half-Heusler TiFeSb was studied in r²SCAN, where its largest site-resolved magnetic moment equals 2.04 Bohr magnetons, its μ<sub>0M</sub> equals 0.21 T and its abs((N_↑ − N_↓)/(N_↑ + N_↓)) at E<sub>F</sub> equals 84 %.

Li<sub>6</sub>Ni<sub>3</sub>Fe<sub>5</sub>CrO<sub>15</sub> (space group P-1) was studied in r2SCAN+U, where its largest site-resolved magnetic moment equals 3.95 Bohr magnetons, its μ<sub>0M</sub> equals 1.38 T and its magnetic energy difference ΔE = E<sub>other</sub> − E<sub>FM</sub> (lowest-energy other order) equals -14 meV per magnetic atom.

Ni<sub>2</sub>MoSe<sub>5</sub> (space group P3m1) was studied in r2SCAN+rVV10, where its largest site-resolved magnetic moment equals 0.64 Bohr magnetons, its μ<sub>0M</sub> equals 0.01 T and its abs((N_↑ − N_↓)/(N_↑ + N_↓)) at E<sub>F</sub> equals 5 %.

Within r²SCAN, B2 HfCo (space group Pm-3m) is found to have a largest site-resolved magnetic moment of 1.44 Bohr magnetons, a μ<sub>0M</sub> of 0.35 T, an abs((N_↑ − N_↓)/(N_↑ + N_↓)) at E<sub>F</sub> of 63 % and a magnetic energy difference ΔE = E<sub>other</sub> − E<sub>FM</sub> (lowest-energy other order) of 34 meV per magnetic atom.

FeCrTe<sub>5</sub> (space group Pnnm) was studied in r2SCAN+rVV10, where its largest site-resolved magnetic moment equals 3.05 Bohr magnetons, its μ<sub>0M</sub> equals 0.00 T, its abs((N_↑ − N_↓)/(N_↑ + N_↓)) at E<sub>F</sub> equals 0.00 % and its magnetic energy difference ΔE = E<sub>other</sub> − E<sub>FM</sub> (lowest-energy other order) equals -39 meV per magnetic atom.

Within r2SCAN+U, Ni<sub>3</sub>TiO<sub>5</sub> (space group P-3) is found to have a largest site-resolved magnetic moment of 1.65 Bohr magnetons, a μ<sub>0M</sub> of 0.00 T and a magnetic energy difference ΔE = E<sub>other</sub> − E<sub>FM</sub> (lowest-energy other order) of -78 meV per magnetic atom.

Within r²SCAN, TlRuO<sub>4</sub> (space group P2) is found to have a largest site-resolved magnetic moment of 1.41 Bohr magnetons, a μ<sub>0M</sub> of 0.06 T, an abs((N_↑ − N_↓)/(N_↑ + N_↓)) at E<sub>F</sub> of 66 % and a magnetic energy difference ΔE = E<sub>other</sub> − E<sub>FM</sub> (lowest-energy other order) of -100 meV per magnetic atom.

In the lab, FeTe (P4/nmm) shows an ordered moment of 2 μB (for Fe). Within r2SCAN+rVV10, FeTe (space group Cmme) is found to have a largest site-resolved magnetic moment of 3.06 Bohr magnetons, a μ<sub>0M</sub> of 0.00 T and a magnetic energy difference ΔE = E<sub>other</sub> − E<sub>FM</sub> (lowest-energy other order) of -133.2 meV per magnetic atom.

HfFe<sub>3</sub>Ag<sub>2</sub>As<sub>4</sub> (space group P2<sub>1</sub>/m) was studied in r2SCAN+rVV10 (remark: the magnetic order is undecided), where its largest site-resolved magnetic moment equals 2.96 Bohr magnetons, its μ<sub>0M</sub> equals 0.18 T, its abs((N_↑ − N_↓)/(N_↑ + N_↓)) at E<sub>F</sub> equals 9 % and its magnetic energy difference ΔE = E<sub>other</sub> − E<sub>FM</sub> (lowest-energy other order) equals -69 meV per magnetic atom.

Within r²SCAN, Fe<sub>8</sub>Ni (space group P6<sub>3</sub>/mmc) is found to have a largest site-resolved magnetic moment of 2.96 Bohr magnetons, a μ<sub>0M</sub> of 2.44 T, an abs((N_↑ − N_↓)/(N_↑ + N_↓)) at E<sub>F</sub> of 52 % and a magnetic energy difference ΔE = E<sub>other</sub> − E<sub>FM</sub> (lowest-energy other order) of 109 meV per magnetic atom.

Y3FeC (space group Cmcm) was studied in GGA-PBEsol, where its largest site-resolved magnetic moment equals 1.55 Bohr magnetons, its μ<sub>0M</sub> equals 0.00 T, its abs((N_↑ − N_↓)/(N_↑ + N_↓)) at E<sub>F</sub> equals 0.00 % and its magnetic energy difference ΔE = E<sub>other</sub> − E<sub>FM</sub> (lowest-energy other order) equals -21 meV per magnetic atom.

Within r2SCAN+rVV10, orthorhombic BiIr2O7 (space group Imma, no. 74) (remark: the magnetic order is undecided) is found to have a largest site-resolved magnetic moment of 0.19 Bohr magnetons, a μ<sub>0M</sub> of 0.00 T, an abs((N_↑ − N_↓)/(N_↑ + N_↓)) at E<sub>F</sub> of 0.00 % and a magnetic energy difference ΔE = E<sub>other</sub> − E<sub>FM</sub> (lowest-energy other order) of -3 meV per magnetic atom.

Within r²SCAN, TiMnH (space group P4/nmm) is found to have a largest site-resolved magnetic moment of 3.14 Bohr magnetons, a μ<sub>0M</sub> of 0.00 T, an abs((N_↑ − N_↓)/(N_↑ + N_↓)) at E<sub>F</sub> of 0.00 % and a magnetic energy difference ΔE = E<sub>other</sub> − E<sub>FM</sub> (lowest-energy other order) of -190 meV per magnetic atom.

Within r²SCAN, FeCoPt2 (space group I4/mmm) is found to have a largest site-resolved magnetic moment of 3.38 Bohr magnetons, a μ<sub>0M</sub> of 1.28 T, an abs((N_↑ − N_↓)/(N_↑ + N_↓)) at E<sub>F</sub> of 34 % and a magnetic energy difference ΔE = E<sub>other</sub> − E<sub>FM</sub> (lowest-energy other order) of 22 meV per magnetic atom.

Within r2SCAN+U, MgMn7O12 (space group Pa-3) is found to have a largest site-resolved magnetic moment of 3.35 Bohr magnetons, a μ<sub>0M</sub> of 1.51 T and a magnetic energy difference ΔE = E<sub>other</sub> − E<sub>FM</sub> (lowest-energy other order) of 7.7 meV per magnetic atom.

In experiments on CoMnO3 (R-3), the saturation magnetisation is 0.161 T (ilmenite, 298 K). Within r²SCAN, ilmenite-type CoMnO<sub>3</sub> is found to have a largest site-resolved magnetic moment of 2.48 Bohr magnetons, a μ<sub>0M</sub> of 0.00 T and a magnetic energy difference ΔE = E<sub>other</sub> − E<sub>FM</sub> (lowest-energy other order) of -108 meV per magnetic atom.